Simulation summary

With r2SCAN meta-GGA, we obtain for CsScMo2O8 in P-3m1 a net magnetic moment of 0.00 μB per atom.
Calculations on B3Ca4O10Y in Cm, No. 8 with r2SCAN meta-GGA yield a net magnetic moment of 0.00 μB per atom.
With r2SCAN meta-GGA, we obtain for Pa3Sb4 in I-43d, No. 220 (remark: the magnetic order is undecided) a net magnetic moment of 0.43 μB per atom.
Calculations on LuRhO3 in Pnma with r2SCAN meta-GGA yield a net magnetic moment of 0.00 μB per atom.
Calculations on AuBrCl2Rb in C2/m, No. 12 with r²SCAN+rVV10 yield a net magnetic moment of 0.00 μB per atom.
With r2SCAN meta-GGA, we obtain for ScReSi in P-62m a net magnetic moment of 0.00 μB per atom.
With r²SCANh, we obtain for GaRh2Ti in Fm-3m, No. 225 a net magnetic moment of 0.00 μB per atom.
Calculations on NNaOTi in Pbcm, No. 57 with r2SCAN meta-GGA yield a net magnetic moment of 0.00 μB per atom.
With r2SCAN meta-GGA, we obtain for Ir4NaY in F-43m, No. 216 a net magnetic moment of 0.15 μB per atom.
With r2SCAN meta-GGA, we obtain for BCKN in Cc, No. 9 a net magnetic moment of 0.00 μB per atom.
Calculations on LuO4P in I-42m, No. 121 with r2SCAN meta-GGA yield a net magnetic moment of 0.00 μB per atom.
Calculations on Cl6Cu3Ho in R3, No. 146 with r2SCAN meta-GGA (remark: 4f moments left out) yield a net magnetic moment of 0.00 μB per atom.
Calculations on PbInSe2 in R-3m with r2SCAN meta-GGA yield a net magnetic moment of 0.00 μB per atom.
With r2SCAN meta-GGA, we obtain for LaRuB4 in Cmmm a net magnetic moment of 0.00 μB per atom.
With DFT (PBE), we obtain for GaLi2Mg in F-43m, No. 216 a net magnetic moment of 0.00 μB per atom.
With r2SCAN meta-GGA, we obtain for B2S3 in P63/mcm, No. 193 a net magnetic moment of 0.00 μB per atom.
With r²SCAN+D3, we obtain for BaCl5Pt in P-4m2, No. 115 a net magnetic moment of 0.00 μB per atom.
Calculations on GeLa2MgO6 in Fm-3m, No. 225 with r2SCAN meta-GGA yield a net magnetic moment of 0.00 μB per atom.
Calculations on HfS2 in Pnma with r²SCAN+rVV10 yield a net magnetic moment of 0.00 μB per atom.
With r2SCAN meta-GGA, we obtain for Al4CaMg in F-43m, No. 216 a net magnetic moment of 0.00 μB per atom.
Calculations on HfGa5Al2B4 in P-3m1 with DFT (PBEsol) yield a net magnetic moment of 0.00 μB per atom.
Calculations on CaCu2H4 in P4/mmm, No. 123 with r2SCAN meta-GGA yield a net magnetic moment of 0.00 μB per atom.
With HSE06 hybrid DFT, we obtain for F6TiTl2 in P-3m1, No. 164 a net magnetic moment of 0.00 μB per atom.
Calculations on O2Te in P-421m, No. 113 with r²SCAN+rVV10 yield a net magnetic moment of 0.00 μB per atom.
With r2SCAN meta-GGA, we obtain for CsNaO in P4/nmm a net magnetic moment of 0.00 μB per atom.
Calculations on B2Ir3Th in P6/mmm, No. 191 with DFT (PBEsol) yield a net magnetic moment of 0.00 μB per atom.
With r²SCAN+rVV10, we obtain for Pd2RbSe3 in P-3m1, No. 164 a net magnetic moment of 0.00 μB per atom.
Calculations on CuPtSn2 in P-3m1, No. 164 with r2SCAN meta-GGA yield a net magnetic moment of 0.00 μB per atom.
Calculations on AuGaMg in P-62m, No. 189 with r2SCAN meta-GGA yield a net magnetic moment of 0.00 μB per atom.
With r2SCAN meta-GGA, we obtain for GeLaNi2 in R-3m, No. 166 a net magnetic moment of 0.00 μB per atom.
Calculations on CuGePSe in R3m, No. 160 with r2SCAN meta-GGA yield a net magnetic moment of 0.00 μB per atom.
With r2SCAN meta-GGA, we obtain for BeC2N2 in P-43m, No. 215 a net magnetic moment of 0.00 μB per atom.